Simulation summary

hybrid DFT (HSE06) gives CaTiH4 (space group R-3m, #166) (at the lattice parameters of SrTiH4) a density of states within about 0.2 eV of the Fermi level of 0.185 states/eV per atom, a shear modulus (Hill average) of 47.27 GPa, a Young's modulus (Hill average) of 108.2 GPa, an elastic constant C11 of 108.1 GPa, an elastic constant C12 of 23.80 GPa and an elastic constant C13 of 16.98 GPa.